Formula & Symmetry & System & Functional & Result \\
\hline
ordered ZnS0.2Te0.8 & R3m & - & Stillinger-Weber (force field) & bulk modulus B 69 GPa \\
ordered PdGe0.5Si0.5 & Pmc2_1 & under biaxial strain of +3% in the (001) plane & PET-OMAD-S (machine-learned potential) & strain energy E_s 14.29 meV atom⁻¹; average of the two in-plane principal stresses (tension taken as positive) 4.852 GPa \\
Hf5C2N3 & C2/m & - & DFT-PBE & volume 12.0 Å^3/atom \\
Cu2Ti3TeP6O24 & R3 & under biaxial strain of -3% in the (0001) plane & PET-MAD-S 1.6+D3(BJ) (machine-learned potential) & volume 12.2 Å^3/atom \\